[HSE] Cu₂Ga₂GeS₈Si [C2]: enthalpy of formation = -0.63 eV/atom